With RPA@r²SCAN, we obtain for Se (elemental selenium) (space group C2/m, no. 12) (at 8 GPa) (remark: doubtful: it includes the strain energy of another functional's geometry) an enthalpy relative to the R-3m structure of 56.43 meV/atom.

With HSE06+D3(BJ), we obtain for TiSe₂ (titanium(IV) selenide) (space group P6₃mc, no. 186) (at 4 GPa) (remark: doubtful: it includes the strain energy of another functional's geometry) an enthalpy relative to the R-3m structure of -79.15 meV/atom.